First-principles data

Compound, Symmetry, Case, Functional, Remark, Result
Ba, #63, "r2SCAN-relaxed structure, a < c < b", HSE06 + Boltzmann transport with a constant relaxation time, the same calculation in r2SCAN missed its lab check on Hall coefficients for a constant mean free path; the structure isn't fully relaxed; the lattice has imaginary phonons at 295 K in one or more functionals, "ordinary RH (B ∥ a, B → 0, 295 K) 8.83 ×10⁻¹⁰ m³/C; ordinary low-field Hall coefficient RH for B ∥ b at 295 K (negative for electrons) 8.18 ×10⁻¹⁰ m³/C; ordinary Hall coefficient R0 in the low-field limit (T = 295 K, H ∥ c, negative for electrons) 49.6 ×10⁻¹⁰ m³/C; low-field ordinary Hall constant at 295 K, averaged over field directions (positive if hole-like) 22.2 ×10⁻¹⁰ m³/C"
a-In-Zn-O (cation ratio In:Zn = 1:5), -, "Zn atom (neighbours O at 1.90, 1.96 and 2.03 Å; H at 1.66 Å; nearest metal Zn at 2.71 Å; 1.66 Å from the defect) at interstitial H (charge -1; as H on metal; nearest metals Zn at 1.7 Å, Zn at 1.9 Å, In at 2.5 Å, Zn at 2.6 Å and Zn at 2.7 Å)", r2SCAN, "not checked against measurements; a learned potential made the glass; usually not the lowest form at this charge; without the cell's charged background, about 0.2 eV higher per unit of positive charge; with the core hole its sign may differ", initial-state Zn 1s core-level shift (CLS) from the mean Zn binding energy in the defect-free film 0.09 eV; initial-state Zn 1s core-level binding energy shift relative to the same atom in the defect-free structure 0.29 eV
"slab model of the tetragonal HfO2 (112) surface (P42/nmc, free-standing, 5 cation layers)", -, "Miller indices referred to a 3.6 × 3.6 × 5.2 Å cell, clean surface, symmetry-constrained", HSE06 on r2SCAN+rVV10 geometries, this method missed its lab check; keeps its phase only while its symmetry is held; the k-mesh can miss a band edge, ionisation energy from the bulk band edge (mean of both faces) 7.35 eV
one additional In atom in an amorphous SiOₓ network with x = 1.5, -, "charge state q = +3, lowest-energy site per supercell, averaged over supercells", r2SCAN, this method missed its lab check; the glass is a bond-switching model; charge or spin leaves the guest in some cells, distance from In to its nearest neighbor 2.56 Å
dissociative ionization of gaseous SeCl(NCO) to SeCl⁺ + NCO + 2e⁻ by electron impact, -, -, CCSD(T)//ωB97X-D3(BJ), not checked against measurements, 0 K thermochemical limit for the reaction 11.83 eV
N(CH3)2 adlayer on the Ni-terminated δ-Ni2Si(100) surface (lattice parameters b < a < c), -, in-plane cell area 1.05 nm², rev-vdW-DF2, "not checked against measurements; a forced packing, past saturation", "mean formation energy per adsorbate at 6.7 per nm², referenced to CH4(g), NH3(g) and H2(g) 2.12 eV"
CuAl2, #140, "vacancy-mediated migration of W, occupying the Al lattice site, associated with a missing Al atom", r2SCAN, not checked against measurements, solute–vacancy binding enthalpy at 0 K (positive when the pair is bound) 0.24 eV
aqueous cleavage of the Hf-N bond of Hf(NH2)3-NHHf(NH2)3 (a cluster model of a nitrogen-rich nitride of Hf) by acid hydrolysis with H3O⁺, -, "explicit solvation by 3 extra waters, 1 molar etchant, hydrolytic mechanism", ωB97M-V/C-PCM//B3LYP-D4, "this method missed its lab check; includes the metal's uptake of water; the metal may hold too few waters; forms with a further bridge, which can be much lower, were left out", free energy of the pre-reaction complex with respect to the isolated reactants at 25 °C -478.2 kJ mol⁻¹; Gibbs free energy of activation for Hf–N bond cleavage at 25 °C relative to the separated reactants -444.3 kJ mol⁻¹; ΔG(separated reactants → product complex) at 25 °C -449.9 kJ mol⁻¹